DFT results

With vdW-DF-cx, we obtain for Zr2Mo3C3Sn2 (space group P3m1) a DOS within ~0.2 eV of EF of 0.657 states/eV per atom.

With SCAN, we obtain for Sr2TiNbO6 (space group P4/mmm) (+2.25% shear deformation between [110] and [001]) a DOS within ~0.2 eV of EF of 0.214 states/eV per atom.

With GGA-PBE, we obtain for Ge2FeTaO6 (space group P4/mmm) a DOS within ~0.2 eV of EF of 0.434 states/eV per atom, a spin polarisation near the Fermi level of -74.39 % and a largest on-site spin moment of 2.173 μ_B.

With GGA-PBE, we obtain for InPb4Te5 (space group I4/mmm) (under uniaxial strain of -2% in the [100] direction) (remark: doubtful: the k-mesh, or the interpolation on it, may be too coarse) a DOS within ~0.2 eV of EF of 0.162 states/eV per atom.

With GGA-PBEsol, we obtain for V3Ni (space group Pm-3n) a DOS within ~0.2 eV of EF of 1.347 states/eV per atom.

With GGA-PBEsol, we obtain for layered perovskite Sr2MoO4 (space group I4/mmm) (at 8 GPa) a DOS within ~0.2 eV of EF of 0.328 states/eV per atom.

Calculations on CoPtNi (space group P3m1) with GGA-PBEsol yield a DOS within ~0.2 eV of EF of 1.171 states/eV per atom, an average Fermi velocity of 3.270 10⁵ m/s, a spin polarisation near the Fermi level of -69.99 %, a largest on-site spin moment of 1.805 μ_B, an intraband plasma frequency ωp (isotropic average) of 6.658 eV and a Drude ħω_p (ab-plane component) of 7.191 eV.

Calculations on HfWO4 (space group P4/mmm) ((110) in-plane biaxial strain of +2%) with GGA-PBEsol yield a DOS within ~0.2 eV of EF of 0.779 states/eV per atom, an E_strain of 13.94 meV atom⁻¹ and a mean in-plane normal stress in the tension-positive convention of 10.90 GPa.